Computed values

YMnNiGe2 [I-4m2], (100) surface, 6.0 Å film / HSE06 hybrid DFT (remark: doubtful: it includes the strain energy of another functional's geometry) / surface energy per unit area: 1.59 J m⁻²
PZT 50/50 [R3m, No. 160], Ga incorporated on the Ti sublattice, substituted fraction x = 1/4 / r2SCAN+rVV10+SOC / substitution energy E_sub: 5.93 eV
Mg2Cd2S3Te [R3m], neutral Te vacancy, 32-atom cell / GGA-PBEsol / calculated width of the largest electronic gap close to E_F: 0.457 eV / calculated E_LUMO − E_HOMO: 0.457 eV
HfZrInAl [P4mm, No. 99], neutral Hf interstitial, periodic cell with 32 atoms / r2SCAN meta-GGA / maximum host-atom displacement: 0.675 Å
PdAuO2 [P6_3/mmc, No. 194], neutral Pd on the Au site, 32-atom cell, μ_i = μ_i(pure element) / MACE-MPA-0 (machine-learned potential) / formation energy: 0.01 eV
Ti3Pd4In2 [P-3m1] / GGA-PBEsol / electronic DOS in a window of about ±0.2 eV centered on the Fermi energy: 0.821 states/eV per atom / spin polarization ratio near the Fermi energy: 7.18 % / arithmetic mean of the Voigt and Reuss shear moduli: 25.88 GPa / aggregate Young's modulus Y (VRH): 73.51 GPa / elastic constant C11: 240.2 GPa / elastic constant C12: 128.1 GPa
PtPb3Bi [P4_2/mnm, No. 136], Sn incorporated on the Bi sublattice, substituted fraction x = 1/8 / HISS / electronic DOS in a window of about ±0.4 eV centered on the Fermi energy: 0.345 states/eV per atom
Sc4BiSb2 [I-42d], neutral Bi vacancy, 28-atom cell, from the pure elements / HSE06 hybrid DFT (remark: doubtful: it includes the strain energy of another functional's geometry) / formation energy: 3.30 eV
SbSe2 [C2/m, No. 12] / rVV10 / calculated smallest valence-to-conduction band gap at the same k-point: 0.560 eV
Mg3HfZr12 [P4/mmm, No. 123], neutral Mg on the Zr site (site 5 of 5), 32-atom cell, μ_i = μ_i(pure element) / GGA-PBEsol / formation energy: 0.42 eV
La4SnPTe2 [P2/m, No. 10], neutral P on the Te site (site 2 of 2), periodic cell with 32 atoms / GGA-PBEsol / electronic DOS in a window of about ±0.4 eV centered on the Fermi energy: 0.378 states/eV per atom
MgHgZnS3 (010) [Imm2, No. 44], thickness t = 8.0 Å / PBEsol+D3(BJ)+U / electron affinity: 4.25 eV
zinc-blende indium antimonide [F-43m, No. 216], Pt incorporated on the In sublattice, substituted fraction x = 1/16 / DFT-LDA (remark: doubtful: it includes the strain energy of another functional's geometry) / substitution energy E_sub: 0.54 eV
La4PAsSb2 [P2/m], S substituting for Sb (site 2 of 2), 1 in 8 / r2SCAN meta-GGA / electronic DOS in a window of about ±0.4 eV centered on the Fermi energy: 0.146 states/eV per atom
ordered Mg0.5Zn0.5O [P6_3mc, No. 186], neutral vacancy on the Zn sublattice, periodic cell with 32 atoms / r2SCAN meta-GGA / total spin magnetic moment of the cell: 2 μB / highest spin moment of any atom: 0.488 μB
MgNi2Si2 [I4/mmm], (100) surface, 11.4 Å film / HSE06 hybrid DFT / electronic DOS in a window of about ±0.2 eV centered on the Fermi energy: 0.331 states/eV per atom